Q: What does r2SCAN+rVV10 give for Cd3I5 (P3m1)?
A: The bulk elastic modulus is 18 GPa.

Q: What does DFT-r2SCAN give for Ni3IrPt6B (Cmcm)?
A: The bulk elastic modulus is 233 GPa.

Q: What does DFT-r2SCAN give for CuZn2GaTe4 (I-4)?
A: The bulk elastic modulus is 52 GPa.

Q: What does DFT-r2SCAN give for LaSi2 (P6/mmm)?
A: The bulk elastic modulus is 82 GPa.

Q: What does r2SCAN+rVV10 give for NaInP2S6 (R3)?
A: The bulk elastic modulus is 26 GPa.

Task: estimate the DFT-r2SCAN result for LaPd11Ag24 (Cm).
Answer: bulk elastic modulus 117 GPa

Q: What does r2SCAN+rVV10 give for NaSbO2(OH)2 (C2/c)?
A: The bulk elastic modulus is 56 GPa.

Q: What does DFT-r2SCAN give for Fe7Co12Si5 (C2/m)?
A: The bulk elastic modulus is 217 GPa.

Task: estimate the DFT-r2SCAN result for Hf3C2Bi2 (R-3m).
Answer: bulk elastic modulus 60 GPa

Q: What does DFT-r2SCAN give for Ni3In2Ge (P6/mmm)?
A: The bulk elastic modulus is 126 GPa.

Task: estimate the r2SCAN+rVV10 result for Rb2CuNbTe4 (C2).
Answer: bulk elastic modulus 18 GPa

Q: What does DFT-r2SCAN give for Ti7Ta5Pd16 (P4/mmm)?
A: The bulk elastic modulus is 185 GPa.

Q: What does DFT-r2SCAN give for AlSi3N (Cc)?
A: The bulk elastic modulus is 115 GPa.

Q: What does DFT-r2SCAN give for Li18CaMg2Hf6Zr6N24 (C2/m)?
A: The bulk elastic modulus is 144 GPa.

Task: estimate the r2SCAN+D4 result for Bi3SCl7 (P3m1).
Answer: bulk elastic modulus 14 GPa

Q: What does DFT-r2SCAN give for BaZn3Al2 (Pnma)?
A: The bulk elastic modulus is 57 GPa.

Q: What does r2SCAN+rVV10 give for Hg5Cd12GeSe6S12 (P1)?
A: The bulk elastic modulus is 52 GPa.

Task: estimate the r2SCAN+rVV10 result for Li2Mo2O7 (Cmc21).
Answer: bulk elastic modulus 49 GPa

Task: estimate the r2SCAN+rVV10 result for Ba6Bi4O (P4/mnc).
Answer: bulk elastic modulus 29 GPa

Task: estimate the DFT-r2SCAN result for CsTa5W2Si14N28 (Pm).
Answer: bulk elastic modulus 78 GPa

Q: What does DFT-r2SCAN give for FeNi8Ga3 (P4/mmm)?
A: The bulk elastic modulus is 197 GPa.

Task: estimate the r2SCAN+rVV10 result for AgCdBeAlS4 (I-4).
Answer: bulk elastic modulus 78 GPa

Q: What does DFT-PBEsol give for Zn2Al (P-3m1)?
A: The bulk elastic modulus is 86 GPa.

Q: What does DFT-r2SCAN give for La2O2(O2) (C2/m)?
A: The bulk elastic modulus is 128 GPa.